{"compound": "TiAgZnAl", "space_group": "Pmmm", "method": "DFT-r2SCAN", "volume [Å^3/atom]": 15.8}